Computed values

Formula; Space group; Theory; Result
Ba₂Pt₂In₃ intermetallic; #12; r²SCAN; "unscreened Drude plasma energy 3.60 eV; minimum Drude plasma frequency over polarization directions 2.68 eV; first (lowest) plasmon energy 10.32 eV; plasmonic figure of merit −ε′/ε″ at 633 nm 0.21; opaque-surface solar absorptance α_sol 44 %; T_vis of a 10 nm film 30 %"
barium calcium copper telluride BaCaCuTe₃; #63; r²SCAN+rVV10; "Bader volume averaged over Ba sites 28.0 Å^3; Bader volume averaged over Ca sites 14.2 Å^3; Bader volume averaged over Cu sites 16.3 Å^3; Bader volume averaged over Te sites 42.9 Å^3"
CaYAg₄ intermetallic; #65; r²SCAN; "principal EFG component V_zz at the Ca site 0.57 ×10²¹ V/m²; asymmetry parameter of the electric field gradient at Ca 0.25; Ca quadrupolar coupling magnitude 0.560 MHz; highest pure quadrupole resonance frequency of calcium 0.119 MHz; principal EFG component V_zz at the Y site 0.31 ×10²¹ V/m²; asymmetry parameter of the electric field gradient at Y 0.77"
Ti₂PtGa₃ intermetallic; #194; r²SCAN; average volume per atom 15.5 Å3/atom
VFe₄Rh intermetallic; #216; r²SCAN; "real part of the relative permittivity at 633 nm -1.2; imaginary part of the dielectric constant at a wavelength of 633 nm 27"
Zn2PaNpO8; C2/m; r²SCAN; energy offset between the first and second valence bands 0.16 eV
La2YInO; P4/mmm; r²SCAN+rVV10; "number of 5d electrons per lanthanum atom in filled states 2.1; barycentre of the filled part of the La 5d band referenced to the Fermi energy -1.94 eV; number of 4f electrons per lanthanum atom in filled states 0.1; barycentre of the filled part of the La 4f band referenced to the Fermi energy -2.31 eV; number of 4d electrons per yttrium atom in filled states 1.8; barycentre of the filled part of the Y 4d band referenced to the Fermi energy -1.92 eV"
Y₂Cu₂In₃ intermetallic; #12; r²SCAN; "interband imaginary permittivity ε″ at 3 eV 11; interband imaginary permittivity ε″ at 5 eV 7.5"
CCaMn₂Si₂; #123; r²SCAN; "logarithmic volume derivative of the magnetic moment 1.36; bulk modulus of elasticity 103 GPa"
CaMg₄Cu₂ intermetallic; #136; r²SCAN; "CIE L* 92; CIE 1976 a* coordinate -2; colour coordinate b* 4; CIELAB chroma C* 4"
TiF4; P-1; r²SCAN+rVV10; average volume per atom 12.8 Å3/atom
C₁₆H₁₅BrCl₃NO₂; #2; r²SCAN + spin-orbit coupling; r2SCAN+SOC band gap 2.03 eV